Computed values

ordered Mg0.75Cd0.25Te (P-43m), C_Cd center, an ordered alloy by G₀W₀@r²SCAN + r²SCAN+rVV10 relaxation energies (remark: spin-orbit coupling matters here, and is left out; the host's gap may be too narrow; not converged with the cell's size; not checked against measurements) => transition level above valence band (+2/+1) 0.86 eV, transition level above valence band (+1/0) 1.24 eV
MgZnO2 (Pmc21), Ba on Zn's site, an ordered alloy by HSE06 (remark: the host's gap may be too narrow) => transition level above valence band (+1/0) 0.22 eV, transition level below conduction band (+1/0) 3.64 eV
trigonal yttrium oxide fluoride, Se_O center by HSE06 (remark: an unsure finite-size correction; the host's gap may be too narrow) => transition level above valence band (+6/+4) 1.65 eV, transition level below conduction band (+6/+4) 4.99 eV
monoclinic hafnium dioxide, Er_Hf center by DD-RSH-CAM (remark: this method missed its lab check; 4f levels left out) => transition level above valence band (+1/-1) 1.54 eV, transition level below conduction band (+1/-1) 5.30 eV
ordered Sc0.125Al0.875N (Cm), Cd_Al center, an ordered alloy, on the 2a site with 4 N neighbours at a mean 1.91 Å by HSE06 (remark: the host's gap may be too narrow; not checked against measurements) => transition level above valence band (0/-1) 0.92 eV, transition level below conduction band (0/-1) 4.43 eV
zinc-blende gallium(III) phosphide, Cu_Ga center, net spin 2 μB at charge 0 and 1 μB at charge -1 by r2SCAN (remark: this method missed its lab check) => transition level above valence band (0/-1) 0.27 eV, transition level below conduction band (0/-1) 1.58 eV; vs measured: GaP (F-43m): defect level above the valence band = 650 meV (for Cu, acceptor, photoconductivity); GaP (zincblende, F-43m): defect level above the valence band = 0.39 eV (for Cu, deep acceptor)
wurtzite GaN (P63mc), Cd on Ga's site next to a vacancy of Ga, net spin 2 μB at charge -2 and 1 μB at charge -3 by r2SCAN (remark: the pair isn't bound at some charges; this method missed its lab check) => transition level above valence band (-2/-3) 1.66 eV, transition level below conduction band (-2/-3) 0.71 eV
ferroelectric lithium metatantalate, Mn_Ta center by G₀W₀@r²SCAN + r²SCAN relaxation energies (remark: less sure for a partly filled d or f shell; a charge may not be stable; the host's gap is unsure; a doubtful quasiparticle; not converged with the cell's size; not checked against measurements) => transition level above valence band (+2/+1) 0.99 eV
diamond cubic elemental silicon (Fd-3m), Te_Si-Pt_Si complex, net spin 1 μB at charge +1 and 0 μB at charge 0 by HISS (remark: the spin is unsure; this method missed its lab check) => transition level above valence band (+1/0) 0.79 eV, transition level below conduction band (+1/0) 0.63 eV
an extra Cr atom in hydrogenated amorphous silicon carbonitride (SiCN:H) with 39% H, mean over cells' lowest sites by PBEsol on r²SCAN geometries (remark: not checked against measurements; the glass is a bond-switching model) => transition level above valence band (+2/+1) 0.98 eV, transition level above valence band (+1/0) 1.28 eV
wurtzite ZnO (P63mc), Te on O's site, net spin 1 μB at charge +1 and 0 μB at charge 0 by DD-r²SCAN => transition level above valence band (+1/0) 1.29 eV, transition level below conduction band (+1/0) 2.06 eV
3C-SiC (F-43m), Al on Si's site next to B on Si's site, in its lowest form at each charge by DD-r²SCAN (remark: the pair may not be bound; not checked against measurements) => transition level above valence band (-1/-2) 1.18 eV, pressure coefficient of the transition level's height above the valence band (-1/-2) 3 meV/GPa, pressure coefficient of the transition level's depth below the conduction band (-1/-2) -5 meV/GPa
cubic indium(III) phosphide (F-43m), Pd_In center, net spin 2 μB at charge +1 and 3 μB at charge 0 by r2SCAN (remark: the same atoms are lower as another defect; the spin is unsure; this method missed its lab check) => transition level above valence band (+1/0) 0.08 eV, transition level below conduction band (+1/0) 0.95 eV
monoclinic zirconium oxide (P21/c), substitutional vanadium on the Zr site, net spin 1 μB at charge 0 and 2 μB at charge -1 by r2SCAN (remark: this method missed its lab check) => transition level above valence band (0/-1) 2.11 eV, transition level below conduction band (0/-1) 2.05 eV
ordered In0.25Al0.75P (P-43m), Bi_In center, an ordered alloy by G₀W₀@r²SCAN + r²SCAN relaxation energies (remark: spin-orbit coupling matters here, and is left out; the host's gap may be too narrow; not converged with the cell's size; not checked against measurements) => transition level above valence band (+2/+1) 0.77 eV, transition level above valence band (+1/0) 1.34 eV
ordered Hf0.5Zr0.5O2 (Pc), Y_Zr-Mg_Hf complex, an ordered alloy, in its lowest form at each charge by HSE06 (remark: the pair may not be bound; its two charges lie on unlike sites or axes; not checked against measurements) => transition level above valence band (-1/-3) 1.35 eV, pressure coefficient of the transition level's height above the valence band (-1/-3) 7 meV/GPa, pressure coefficient of the transition level's depth below the conduction band (-1/-3) 4 meV/GPa
excess Ir atom in borophosphosilicate glass with B/Si = 3/14 and P/Si = 2/14, mean over cells' lowest sites by HSE06 on r²SCAN geometries (remark: not checked against measurements; the glass is a bond-switching model) => transition level above valence band (+3/+2) 0.30 eV, transition level above valence band (+2/+1) 1.98 eV, transition level above valence band (+1/0) 2.99 eV, transition level above valence band (0/-1) 4.75 eV
wurtzite BeO (P63mc), F on O's site next to a vacancy of O, in its lowest form at each charge by r2SCAN (remark: its two charges lie on unlike sites or axes; not checked against measurements) => transition level above valence band (0/-1) 6.65 eV, pressure coefficient of the transition level's height above the valence band (0/-1) 17 meV/GPa, pressure coefficient of the transition level's depth below the conduction band (0/-1) 33 meV/GPa
rock-salt lead(II) selenide (Fm-3m), Pt_Pb center by r²SCAN+rVV10 with HSE06 band edges (remark: spin-orbit coupling matters here, and is left out; less sure for a partly filled d or f shell; a charge may not be stable; a lower state may be missing; this method missed its lab check) => transition level above valence band (+2/0) 0.20 eV, transition level below conduction band (+2/0) 0.52 eV
wurtzite aluminium nitride, Sb_N center, net spin 2 μB at charge +2 and 1 μB at charge +1 by r2SCAN (remark: the spin is unsure; this method missed its lab check) => transition level above valence band (+2/+1) 0.94 eV, transition level below conduction band (+2/+1) 3.97 eV
α-quartz germanium oxide (P3121), Ag_Ge center by G₀W₀@r²SCAN + r²SCAN relaxation energies (remark: less sure for a partly filled d or f shell; an unsure finite-size correction; the host's gap may be too narrow; not converged with the cell's size; not checked against measurements) => transition level above valence band (-2/-3) 5.43 eV
rutile stannic oxide (P42/mnm), Si_Sn center, net spin 1 μB at charge +1 and 0 μB at charge 0 by DD-r²SCAN => transition level above valence band (+1/0) 1.17 eV, transition level below conduction band (+1/0) 2.82 eV
Al7BN8 (Cm), Ru_i center, an ordered alloy by G₀W₀@r²SCAN + r²SCAN relaxation energies (remark: a lower state may be missing; less sure for a partly filled d or f shell; the carriers may be the host's own; a charge may not be stable; the host's gap may be too narrow; not converged with the cell's size; not checked against measurements) => transition level above valence band (-1/-2) 4.93 eV
hafnon (hafnium orthosilicate), Mn_Si center by r²SCAN with HSE06 band edges (remark: less sure for a partly filled d or f shell; the host's gap may be too narrow; this method missed its lab check) => transition level above valence band (+2/+1) 0.64 eV, transition level below conduction band (+2/+1) 6.60 eV, transition level above valence band (+1/0) 2.20 eV, transition level below conduction band (+1/0) 5.04 eV, transition level above valence band (0/-1) 3.41 eV, transition level below conduction band (0/-1) 3.84 eV